crystal; system; method; remark; mean static permittivity (at fixed strain); static permittivity normal to the film (at fixed strain, with its long axis along the film's normal and its twofold axis in the film's plane); mean optical permittivity; lowest principal static permittivity (at fixed strain); middle principal static permittivity (at fixed strain); highest principal static permittivity (at fixed strain)
O-deficient, Ba-doped monoclinic Hf0.5Zr0.5O2 (P21/c), 6.25% of cation sites holding Ba and 3.12% of O sites empty for charge neutrality; film constrained in plane to the (001) net of the polar phase, biaxially strained by -2%, own lowest-energy orientation, alloy modeled by one Hf15Zr15Ba2O62 SQS; PBEsol; not checked against measurements; 19.0; 16.8; 5.14; 16.2; 20.3; 20.6